[DFT-PBE] CuP2 [P21/c]: shortest distance between two atoms = 2.215 Å
[DFT-PBEsol] ordered NbAs0.5P0.5 [Pc]: shortest distance between two atoms = 2.536 Å
[DFT-PBEsol] AgCu4Al5 [Cm]: shortest distance between two atoms = 2.383 Å
[DFT-PBEsol] TaWSi4 [C2/m]: shortest distance between two atoms = 2.621 Å